DFT results

[PBEsol on HSE06 geometries] MgO (Fm-3m), B on Mg's site next to F on O's site, charge +1, spin 1/2, about Cs symmetry, nucleus: F with 5 Mg at 2.00 to 2.20 Å, part of the defect, 2.75 Å from the atom with the most spin (remark: in a test radical the isotropic part was over 25% off the all-electron value): isotropic part of the fluorine-19 hyperfine coupling = 460 MHz, axial component b of the fluorine-19 hyperfine interaction (A∥ = a_iso + 2b) = 25.2 MHz
[DFT (r2SCAN)] hafnium diboride (P6/mmm), added Si atom, having taken the site of one B, which it pushed off: Si magnetic moment = 0 Bohr magnetons, relaxation volume ΔV_rel = 21.7 Å^3, closest Si-B contact = 1.98 Å